First-principles data

Q: What does CCSD(T)//ωB97X-D3(BJ) give for gaseous Al(SiH3) (name: (silyl)aluminium) (remark: not checked against measurements)?
A: The vertical ionization potential is 7.70 eV, the ionization energy (adiabatic) is 7.46 eV, the vertical electron affinity is 0.62 eV, the adiabatic electron affinity EA_ad is 0.70 eV and the vertical photodetachment energy of the anion is 0.75 eV.

Task: estimate the r2SCAN with semicore states result for an O atom (bonded to 2 In and 1 Ga at 1.90 to 2.11 Å) in amorphous multicomponent oxide with In, Ga and Zn cations in a mole ratio of 4:2:3 (pristine, quenched model 1) (remark: such values missed their lab check; a learned potential made the glass).
Answer: oxygen-17 quadrupolar coupling C_Q 5.11 MHz

Task: estimate the HSE06 ΔSCF on r2SCAN geometries result for an O atom (neighbours Ga at 1.81 Å (which has 4 O), Zn at 1.96 Å (4 O), In at 2.00 Å (4 O); 2.56 Å from the defect) at an O vacancy (charge +2; the missing O was bonded to 2 In and 1 Zn; nearest metals In at 2.0 Å, In at 2.1 Å, Zn at 2.8 Å, Zn at 3.5 Å and Ga at 3.6 Å) in amorphous InGaZnO4 (remark: not checked against measurements; a learned potential made the glass; includes a lasting rearrangement of the glass; without the cell's charged background, about 0.2 eV higher per unit of positive charge).
Answer: O 1s core-level shift (CLS) from the mean O binding energy in the pristine film 0.35 eV

Q: What does r2SCAN+rVV10 give for the (101̄0) surface of wurtzite ZnO with 6.0 HCl per nm² adsorbed on the bare surface (simulation cell with a 1.34 nm² cross-section parallel to the surface) (remark: from a provisional projection)?
A: The bond-averaged Cl-Zn ICOHP for added Cl atoms with Zn coordination number 2 is -1.43 eV and the ⟨ICOBI⟩(Cl–Zn), added Cl, CN_Zn = 2 is 0.22.

Task: estimate the optB88-vdW//r2SCAN+rVV10 result for the reaction BuNH2 → C4H10N* + H* (by N-H scission; BuNH2 = butylamine) on clean molybdenum (110) surface (cell footprint 1.12 nm²) (remark: r2SCAN+rVV10 missed its lab check on barriers).
Answer: reaction barrier from the adsorbed state 0.87 eV and energy of the transition state with respect to the separated reactants -0.69 eV

Q: What does r2SCAN+rVV10 give for the etch step (*Si)GeF3 + HF(g) → *SiH + GeF4(g) (HF breaking the last Ge-Si back bond) on Si(111) with a monolayer of H (one on each outermost Si atom) (computational cell spanning 1.15 nm² in the surface plane) (remark: not checked against measurements)?
A: The reactant adsorption energy (negative if bound) is -0.36 eV, the E_rxn (non-interacting products minus non-interacting reactants) is 0.37 eV, the energy of the adsorbed products relative to the separated reactants is 0.15 eV and the energy required to desorb the volatile reaction product is 0.21 eV.

Task: estimate the r2SCAN ΔSCF on r2SCAN+rVV10 geometries result for an F atom (bonded to Mo; one of 5 alike) of intact adsorbed MoF6 on amorphous HfO2 with 6.7 OH per nm² (coverage 0.84 per nm²) (remark: not checked against measurements; one small patch, and a learned potential made the glass; partly dissociated, with a bond stretched by over 18%; a bond of the surface opens).
Answer: F 1s binding energy minus that of F bonded to Mo in gaseous MoF₆ -3.80 eV, F 1s BE shift, initial-state part (reference: F bonded to Mo in gas-phase MoF₆) -2.75 eV and electronic relaxation part of the fluorine 1s XPS shift, referenced to F attached to Mo in MoF₆ vapour -1.05 eV

Task: estimate the B2GP-PLYP-D3(BJ)//ωB97X-D3(BJ) result for the gas-phase dissociative ionization e⁻ + SnH3(NCO) → SnH2(NCO)⁺ + H + 2 e⁻ (remark: not checked against measurements).
Answer: E_th (thermochemical, 0 K) 10.83 eV